First-principles data

Task: estimate the BEEF-vdW result for rhombohedral In5As2Sb3 (space group R-3m, no. 166).
Answer: N(E) within ~0.2 eV of E_F 0.586 states/eV per atom

Task: estimate the WC result for orthorhombic ScPtPdCu (space group Pmmm, no. 47).
Answer: N(E) within ~0.2 eV of E_F 0.193 states/eV per atom and average v_F 4.262 10⁵ m/s